Calculated properties

compound	space group	lab value	method	calculated band gap E_g [eV]
HgCdO2	P21/c	-	hybrid DFT (HSE06)	1.30
Mg2SiO4	P-3m1, no. 164	Mg2SiO4 (forsterite, Pnma): optical gap 7.5 eV (single crystal, onset of absorption, possibly excitonic, band gap may be higher, optical transmission)	an optimally tuned hybrid	8.61
ScAs3S6	P-1	-	r²SCAN+rVV10	1.01
VTe	R-3m, no. 166	-	r²SCAN+rVV10	0.81
CaBiFeO4	Pca2_1, no. 29	-	r²SCAN+U	2.41
C2NF3	Pnma, no. 62	-	DD-r²SCANH	13.32
Ba2OsC2	Pnma, no. 62	-	DFT (r2SCAN)	0.00
Hf7Si	Pca2_1, no. 29	-	DFT (r2SCAN)	0.00
Na4Mn2Sc3RhO10	P3m1, no. 156	-	hybrid DFT (HSE06)	2.60
LuCu3O4	Pm-3n, no. 223	-	r²SCAN+U	0.00
Y3Sn	Pm-3m, no. 221	-	DFT (r2SCAN)	0.00
BiAlO3	Cm	-	hybrid DFT (HSE06)	3.10
ordered Cs0.5Rb0.5Cu2F6	I-4m2, no. 119	-	r²SCAN+rVV10	0.10
Hf4Zr3N	P63/m	-	DFT (r2SCAN)	0.00
LiZn2ScS4	P3m1, no. 156	-	DFT (r2SCAN)	1.14
GaHfN	Pmn2_1, no. 31	-	DFT (r2SCAN)	0.00